| Crystal | System | Functional | Remark | N_contacts/A for Ti(film)–Pt(electrode) [per nm²] | Minimum distance between Ti in the film and Pt in the electrode [Å] | Average Ti–Pt contact length (Ti in the film, Pt in the electrode) [Å] |
|---|---|---|---|---|---|---|
| shorted PbTiO3-based FeCAP (P4mm phase, (001) orientation) with Pt(001) electrodes | 21 cation planes thick, ending in TiO2, fcc Pt strained to fit the film, abrupt single-domain model, at the interface that the polarization points toward | r²SCAN+rVV10 | not checked against measurements | 26.6 | 2.82 | 2.82 |